crystal & system & functional & remark & I-Si bond length in the transition state (breaking bond) [Å] & ν_imag of the transition state (magnitude, slab frozen) [cm^-1] & net atomic Bader charges summed over the adsorbate in the transition state [e] & ZPE correction to E_a,fwd [eV] \\
\hline
dissociation of adsorbed SiH2I2 into SiH2I* and I* on Si-terminated TiSi2(111) (C54 structure) bearing 5.9 I atoms per nm² & surface cell area 1.36 nm² & rev-vdW-DF2 & the layer has a lower arrangement that the search missed; the surface itself rearranges & 2.82 & 32 & -0.27 & -0.03 \\